Simulation summary

We ran PET-OMat-S (machine-learned potential) on orthorhombic Cr1 Ni1 W1 [Imma] and found that its enthalpy of formation is 0.05 eV/atom.